First-principles data

formula; space group; system; theory; remark; result
In2GaP3; Cm; P1 order; LDA; -; atomic volume 23.0 Å³ per atom
rhombohedral AuZn₃SbO₆; R-3c, No. 167; -; r2SCAN; doubtful: it includes the strain energy of another functional's geometry; heat of formation -1.14 eV/atom